{"formula": "otherwise clean Si0.25Ge0.75(001)-2×1", "case": "band of the Si-H stretch of SiH bonded to two Ge and Si (one mode per cell) at the reacting site before the step Cl* + H* → HCl(g) (at neighbouring atoms of two dimers in one row (Si-Cl and Si-H)), supercell cross-section 2.5 nm²", "xc": "rev-vdW-DF2", "⟨d⟩ of the stretching bonds [Å]": 1.503}
{"formula": "α-cristobalite SiO2(101) with 4.9 single silanols per nm²", "case": "band of the Si-O stretch of O bonded to Hf and Si (mixed with the Hf-O stretch of O bonded to Hf and Si; one mode per cell) at the reacting site before the step O-HfCl3* + MeNH2 → O-HfCl2(NHMe)* + HCl (earlier: HfCl4 binds at O-H and loses Cl as HCl), 1.6 nm² cell", "xc": "rev-vdW-DF2", "⟨d⟩ of the stretching bonds [Å]": 1.631}
{"formula": "bare Mo(110)", "case": "band of the antisymmetric C-H stretch of CH2 bonded to C and three Mo (one mode per cell) at the reacting site before the step Et* + H* → C2H6 (earlier: C2H6 dissociates at a bond to H), 1.1 nm² cell", "xc": "r2SCAN+rVV10", "⟨d⟩ of the stretching bonds [Å]": 1.126, "bond-parallel Cartesian force constant k∥ between the two bonded atoms [eV/Å²]": 22.3}
{"formula": "hydroxylated alpha-Al2O3 (0001) carrying 15.3 × 10¹⁴ bridging OH/cm²", "case": "band of the Al-O stretch of OH bonded to two Al (mixed with the bend of OH bonded to two Al; one mode per cell) at the reacting site after the step O-H* + (O)2HfCl2* → (O)3HfCl* + HCl (earlier: HfCl4 binds at O-H and loses Cl as HCl, then the grafted group loses Cl as HCl to another O-H), supercell cross-section 1.4 nm²", "xc": "rev-vdW-DF2", "remark": "the product may have lower forms", "⟨d⟩ of the stretching bonds [Å]": 1.841}
{"formula": "amorphous InGaZnO4 with a surface OH density of 6.9 nm⁻²", "case": "band of the Ga-O stretch of OH bonded to Ga (the higher in wavenumber of 2 such; one mode per cell) at the reacting site before the step O-ZrCl3* + H2O → O-ZrCl2(OH)* + HCl (earlier: ZrCl4 binds at O-H and loses Cl as HCl), supercell cross-section 1.2 nm²", "xc": "GGA-PBEsol", "remark": "one small patch, and a learned potential made the glass; other bonds also changed, which the equation doesn't show", "⟨d⟩ of the stretching bonds [Å]": 1.786}
{"formula": "otherwise H-covered Si(001)-2×1", "case": "band of the Si-H stretch of SiH bonded to three Si (one mode per cell) beside the reacting site before the step H2O(g) → OH* + H* (at the two atoms of one dimer (bare Si and bare Ge)), 2.4 nm² cell", "xc": "r2SCAN+rVV10", "⟨d⟩ of the stretching bonds [Å]": 1.493, "bond-parallel Cartesian force constant k∥ between the two bonded atoms [eV/Å²]": 16.1}
{"formula": "AlN(10-10), with one OH on each top Al and one H on each top N", "case": "band of the Al-O stretch of OH bonded to Al (2 modes per cell) at the reacting site after the step O-H* + MoO2Cl2 → O-MoO2Cl* + HCl, 0.9 nm² cell", "xc": "rev-vdW-DF2", "remark": "the product may have lower forms", "⟨d⟩ of the stretching bonds [Å]": 1.746}
{"formula": "bare (010)-oriented β-Ga2O3 surface", "case": "band of the symmetric C-H stretch of CH3 bonded to Si (3 modes per cell) at the reacting site after the step SiMe3(NMe2) → SiMe3* + NMe2*, supercell cross-section 1.4 nm²", "xc": "r2SCAN+rVV10", "remark": "the product may have lower forms", "⟨d⟩ of the stretching bonds [Å]": 1.096, "bond-parallel Cartesian force constant k∥ between the two bonded atoms [eV/Å²]": 29.5}
{"formula": "adsorbate-free Rh(111)", "case": "band of the antisymmetric C-H stretch of CH3 bonded to C (the highest in wavenumber of 3 such; 2 modes per cell) at the reacting site after the step ZnEt2 → ZnEt* + Et*, supercell cross-section 1.0 nm²", "xc": "GGA-PBEsol", "remark": "the product may have lower forms", "⟨d⟩ of the stretching bonds [Å]": 1.104}
{"formula": "β-Si3N4(0001) with 6.0 NH2 and 6.0 NH per nm²", "case": "band of the antisymmetric N-H stretch of weakly hydrogen-bonded NH2 bonded to Si (one mode per cell) at the reacting site before the step N-H* + SiHCl3 → N-SiHCl2* + HCl, 1.5 nm² cell", "xc": "GGA-PBEsol", "⟨d⟩ of the stretching bonds [Å]": 1.023}
{"formula": "adsorbate-free Ru(0001)", "case": "band of the antisymmetric C-H stretch of CH3 bonded to O (2 modes per cell) at the reacting site before the step OMe* → H2C=O* + H* (earlier: OMe is adsorbed alone), supercell cross-section 1.0 nm²", "xc": "r2SCAN+rVV10", "⟨d⟩ of the stretching bonds [Å]": 1.093, "bond-parallel Cartesian force constant k∥ between the two bonded atoms [eV/Å²]": 30.0}
{"formula": "Ir(111) with 0.25 ML of O in fcc hollows, (2×2)", "case": "band of the Ir-C stretch of CH2 bonded to C and Ir (one mode per cell) at the reacting site after the step Ru(EtCp)2 → C14H17Ru* + H* (Ru(EtCp)2 dissociates at a C-H bond of an ethyl's CH3), supercell cross-section 1.0 nm²", "xc": "GGA-PBEsol", "remark": "the product may have lower forms", "⟨d⟩ of the stretching bonds [Å]": 2.109}